DFT results

r2SCAN+rVV10 predicts that In₂ThBr₆ in C2/c (remark: without LO-TO splitting) has a top zone-centre optical mode of 188 1/cm.

r2SCAN + spin-orbit coupling gives holes in In₄AsP₃ in Amm2 (remark: The undoped crystal's own electrons and holes change the coefficient by 10 μV/K or more up to 10¹⁸ per cm³ at 900 K, and the second set's often at heavier doping and lower temperature too. Those values hang on the gap, and on giving electrons and holes the same relaxation time. r2SCAN usually makes a gap too narrow. HSE06 gives these bands a gap of 1.06 eV) a peak thermoelectric power factor per relaxation time at 300 K of 11 ×10¹⁰ W/(m K² s), a peak thermoelectric power factor per relaxation time at 600 K of 34 ×10¹⁰ W/(m K² s) and a peak thermoelectric power factor per relaxation time at 900 K of 60 ×10¹⁰ W/(m K² s).

DFT (r2SCAN) gives Ba₂BiVO₆ in Cmc2₁ a per-axis rms displacement of Ba atoms from equilibrium at 298 K of 0.119 Å, a per-axis rms displacement of Bi atoms from equilibrium at 298 K of 0.102 Å, a per-axis rms displacement of V atoms from equilibrium at 298 K of 0.106 Å and a per-axis rms displacement of O atoms from equilibrium at 298 K of 0.140 Å.

DFT (r2SCAN) gives Cs₂Ni₃S₄ in Fmmm an average on-site harmonic force constant for cesium of 32 N/m, an average on-site harmonic force constant for nickel of 183 N/m and an average on-site harmonic force constant for sulfur of 146 N/m.

DFT (r2SCAN) predicts that Ba₂Ga₂O₅ in Imma has a percent change in lattice parameter a per 1% change in volume of 0.30, a percent change in lattice parameter b per 1% change in volume of 0.40 and a per cent change in c-axis length for a unit-cell volume change of 1 per cent of 0.29.

HSE06 + spin-orbit coupling gives electrons in CuGa₂AsS₂ in I-4m2 a S (900 K, doping 1e+18 cm⁻³) of -413 μV/K, a S (900 K, doping 1e+19 cm⁻³) of -225 μV/K and a S (900 K, doping 1e+20 cm⁻³) of -95 μV/K.

DFT (r2SCAN) predicts that ScInO₃ in R-3 has an E above hull of 37 meV per atom, a cohesive energy of 5.81 eV atom⁻¹ and a density of 5.65 g cm⁻³.

DFT (r2SCAN) gives Na₄SnO₃ in Cc a total (electronic + ionic) dielectric constant of 7.8.

r2SCAN+U and HSE06 gives CaVSi₂O₇ in C2 (remark: signs depend on the cell's orientation) a piezoelectric coefficient d14 of 8.4 pC/N, a piezoelectric coefficient d16 of 2.7 pC/N, a piezoelectric coefficient d21 of 0.6 pC/N, a piezoelectric coefficient d22 of -0.8 pC/N, a piezoelectric coefficient d23 of -1.9 pC/N and a piezoelectric coefficient d25 of 2.4 pC/N.

r2SCAN + spin-orbit coupling predicts that holes in NaZnP in P4/nmm (remark: The undoped crystal's own electrons and holes change the coefficient by 10 μV/K or more up to 10¹⁸ per cm³ at 900 K, and the second set's often at heavier doping and lower temperature too. Those values hang on the gap, and on giving electrons and holes the same relaxation time. r2SCAN usually makes a gap too narrow. HSE06 gives these bands a gap of 1.75 eV) has a S (600 K, doping 1e+18 cm⁻³) of 679 μV/K, a S (600 K, doping 1e+19 cm⁻³) of 481 μV/K, a S (600 K, doping 1e+20 cm⁻³) of 287 μV/K and a S (600 K, doping 1e+21 cm⁻³) of 112 μV/K.

DFT (r2SCAN) gives PtAlO₄ in I4₁md (remark: may be too low, without LO-TO splitting) a highest phonon frequency ω_max of 783 1/cm.

DFT (r2SCAN) predicts that SiS2-type BeBr₂ has an electron-phonon contribution to the band gap temperature coefficient at 300 K (fixed lattice) of -0.51 meV/K, a band gap ZPR at fixed lattice parameters of -253 meV and a vibrational correction to the static bandgap at 300 K without lattice expansion of -340 meV.

r2SCAN and HSE06 gives Ca₄EuO(BO₃)₃ in Cm an elastic constant C11 of 168 GPa, an elastic constant C12 of 67.9 GPa, an elastic constant C13 of 83.3 GPa, an elastic constant C22 of 172 GPa, an elastic constant C23 of 67.8 GPa and an elastic constant C33 of 166 GPa.

DFT (r2SCAN) predicts that Ga₄GeSb₂Se in I-42m has an average static dielectric constant of 17.1, a mean polar optical phonon energy of 25 meV and a ⟨ħω_ph⟩ of 19 meV.

r2SCAN+rVV10 predicts that ZrSiTe in P4/nmm has a per-axis rms displacement of Zr atoms from equilibrium at 298 K of 0.069 Å, a per-axis rms displacement of Si atoms from equilibrium at 298 K of 0.077 Å and a per-axis rms displacement of Te atoms from equilibrium at 298 K of 0.078 Å.

r2SCAN+U predicts that BiNiIn₂O₆ in R3 has a per-axis rms displacement of Bi atoms from equilibrium at 0 K of 0.029 Å, a per-axis rms displacement of Ni atoms from equilibrium at 0 K of 0.041 Å, a per-axis rms displacement of In atoms from equilibrium at 0 K of 0.034 Å and a per-axis rms displacement of O atoms from equilibrium at 0 K of 0.057 Å.

DFT (r2SCAN) predicts that AlVMoO₇ in Pnma (for T = 600 K) has an a-axis lattice thermal conductivity of 1.3 W/(m·K), a lattice contribution to the b-axis thermal conductivity of 3.0 W/(m·K) and a κL along c of 1.2 W/(m·K).

HSE06 + spin-orbit coupling predicts that electrons in CaSn(BO3)2 in R-3 has a S (900 K, doping 1e+18 cm⁻³) of -606 μV/K, a S (900 K, doping 1e+19 cm⁻³) of -409 μV/K, a S (900 K, doping 1e+20 cm⁻³) of -220 μV/K and a S (900 K, doping 1e+21 cm⁻³) of -81 μV/K.

DFT (r2SCAN) gives BaGa₁₂O₁₉ in P6₃mc (for T = 600 K) an upper cut-off frequency enclosing 50% of the integrated spectral thermal conductivity κ(ω) of 83 1/cm and an upper cut-off frequency enclosing 90% of the integrated spectral thermal conductivity κ(ω) of 238 1/cm.

DFT (r2SCAN) gives Ge(TeO₃)₂ in P2₁/c (for T = 300 K) a frequency below which phonons contribute 50% of κL in 100 nm grains of 59 1/cm and a frequency below which phonons contribute 90% of κL in 100 nm grains of 143 1/cm.

DFT (r2SCAN) predicts that Zn₃SeS₂ in Cc has an elastic constant C44 of 29.4 GPa, an elastic constant C55 of 29.3 GPa, an elastic constant C66 of 38.2 GPa, an elastic constant C15 of 12.4 GPa, an elastic constant C25 of -12.4 GPa and an elastic constant C35 of -0.1 GPa.

DFT (r2SCAN) predicts that double perovskite NaCa₂IO₆ has a volume of 12.7 Å3/atom.

DFT (r2SCAN) gives CuZnCr₄S₈ in F-43m (remark: without LO-TO splitting) a top zone-centre optical mode of 388 1/cm.

HSE06 + spin-orbit coupling gives holes in rock-salt KBr a S (300 K, doping 1e+18 cm⁻³) of 647 μV/K, a S (300 K, doping 1e+19 cm⁻³) of 449 μV/K, a S (300 K, doping 1e+20 cm⁻³) of 256 μV/K and a S (300 K, doping 1e+21 cm⁻³) of 96 μV/K.

DFT (r2SCAN) gives TiSnO₄ in I-4m2 a highest polar longitudinal optical phonon frequency of 824 1/cm.

r2SCAN+U gives SrNiPuO6 in C2/c an average on-site harmonic force constant for strontium of 98 N/m, an average on-site harmonic force constant for nickel of 331 N/m, an average on-site harmonic force constant for plutonium of 754 N/m and an average on-site harmonic force constant for oxygen of 176 N/m.

r2SCAN + spin-orbit coupling predicts that holes in NbS₄ in C2/c (remark: The undoped crystal's own electrons and holes change the coefficient by 10 μV/K or more up to 10¹⁸ per cm³ at 900 K, and the second set's often at heavier doping and lower temperature too. Those values hang on the gap, and on giving electrons and holes the same relaxation time. r2SCAN usually makes a gap too narrow) has a S (600 K, doping 1e+18 cm⁻³) of 698 μV/K, a S (600 K, doping 1e+19 cm⁻³) of 499 μV/K, a S (600 K, doping 1e+20 cm⁻³) of 302 μV/K and a S (600 K, doping 1e+21 cm⁻³) of 107 μV/K.

HSE06 + spin-orbit coupling predicts that In₇AlP₈ in F-43m has an intrinsic carrier concentration at 900 K of 5.6e+14 cm^-3.

r2SCAN + spin-orbit coupling predicts that YBi₂O₄Br in P4/mmm has an a-axis electrical conductivity per relaxation time σ/τ of the undoped material at 900 K of 0.00046 ×10¹⁸ per Ω m s and a c-axis electrical conductivity per relaxation time σ/τ of the undoped material at 900 K of 0.00028 ×10¹⁸ per Ω m s.

DFT (r2SCAN) predicts that CrSi2-type HfSn₂ has a dν/dP of the highest-wavenumber mode of 2.8 cm-1/GPa, a mode gamma of the highest-energy phonon of 1.66, a minimum mode Grüneisen parameter γ_min (ω ≥ 50 cm-1) of 1.4 and a K of 101 GPa.

r2SCAN+U and HSE06 gives BaNiIrO₆ in P312 a peak electromechanical coupling k² of the shear thickness mode of 1.0 %, a maximum clamped-film piezoelectric constant e31,f of 0.36 C/m² and a maximum thin-film energy harvesting figure of merit of 0.94 GPa.

DFT (r2SCAN) gives Lu₃SnC in Pm-3m a Tc with μ* = 0.10 of 0.00 K and a Tc with μ* = 0.16 of 0.00 K.